Simulation summary

We ran PET-OMat-S (machine-learned potential) on SnGe2Te3 in P-3m1 and found that its volume is 28.9 Å³ per atom.
When ZrHf3O8 in Immm is calculated with PBE+U, the electron effective mass is 0.86 electron masses.
When wurtzite aluminum antimonide (under biaxial strain of +0.75% in the (0001) plane) is calculated with GW (G0W0@LDA), the calculated band gap is 1.25 eV. In experiments on unstrained AlSb (sphalerite, F-43m), the band gap is 1.58 eV (300 K, indirect).
When K7CrSb4 in Pmn2_1 is calculated with DFT (PBE), the lattice constant a is 10.94 Å, the lattice constant b is 9.741 Å and the lattice constant c is 8.814 Å.
When HfSnO4 in Pmma (-4.5% (100) biaxial strain, out-of-plane dimension fixed) is calculated with DFT (PBEsol), the calculated smallest direct gap is 3.507 eV.
We ran hybrid DFT (HSE06) on an atomically thin sheet of molybdenum trisulfide (MoS3) (remark: doubtful: the step to a band edge, which was taken from another method's bands, may not hold here) and found that its calculated band gap is 2.05 eV.
When W2SSe3 in Pmn2_1 (under biaxial strain of -2.25% in the (001) plane) is calculated with MACE-MPA-0+D3(BJ) (machine-learned potential), the energy relative to the unstrained cell is 14.98 meV/atom and the mean in-plane stress, positive in tension is -5.410 GPa.
We ran SCAN on cubic SbRb3 in Fm-3m and found that its hole mass (harmonic mean over directions) is 0.954 m_e.